Computed values

MACE-MPA-0 (machine-learned potential) gives tetragonal Hf2SnSiO8 (space group #119) a formation energy per atom of -2.9 eV/atom.

PBE+D3(BJ) gives trigonal Zr2SeTe3 (space group #156) a formation energy per atom of -1.0 eV/atom.